DFT results

compound & space group & method & average of the 6 shortest interatomic distances from the Cd site [Å] \\
\hline
Cd$_2$MgCaSe$_4$ & P2/m, no. 10 & r2SCAN & 2.849 \\
Cd$_7$Se$_2$Te$_5$ & C2/m, no. 12 & PBEsol & 2.953 \\
ordered Mg$_{0.25}$Cd$_{0.5}$Hg$_{0.25}$Te & P2/m, no. 10 & PBEsol & 2.997 \\
CdPSeS$_2$ & C2/m, no. 12 & HSE06+D3 & 2.766 \\